Computed values

With r2SCAN+rVV10, we obtain for the band of the rock of CH3 bonded to C (mixed with the bend of CH bonded to two C and Hf; the higher in wavenumber of 2 such; 3 modes per cell) at the reacting site after the step O-H* + Hf(MeCp)2Me(OMe) → O-Hf(MeCp)2(OMe)* + CH4 on (101)-oriented alpha-cristobalite SiO2 with 4.9 Q3 Si-OH surface sites per nm² (1.6 nm² cell) (remark: not checked against measurements; the product may have lower forms) an infrared intensity per cell for polarization perpendicular to the surface of 30 km/mol.
With PBEsol, we obtain for the band of the twist of SiH2 bonded to Cl and Si (one mode per cell) at the reacting site after the step SiH2Cl2(g) → SiH2Cl* + Cl* (at the two atoms of one dimer (bare Si and bare Si)) on Si(001)-2×1 with adsorbed H on all spectator sites (2.4 nm² cell) (remark: not checked against measurements; the product may have lower forms) an infrared intensity per cell for polarization perpendicular to the surface of 0.2 km/mol.